Computed values

formula & case & theory & remark & binding energy to the surface (negative if bound) [eV] \\
\hline
Si(NMe2)4 adsorbed on bare Cu(111) & coverage 1.14 per nm², intact & r²SCAN+rVV10 & this method missed its lab check & -1.03 \\